DFT-r2SCAN gives YPd3B2 in #191 a density ρ of 8.59 g/cc, a ΔE vs. competing phases of 276 meV/atom, an E_coh of 5.20 eV/atom and an electronic density of states at the Fermi level N(EF) of 0.64 per eV per atom.
DFT-r2SCAN gives Na3Sc(BO3)2 in #14 (remark: without LO-TO splitting) a highest phonon wavenumber at q = 0 (without LO–TO splitting) of 1396 1/cm.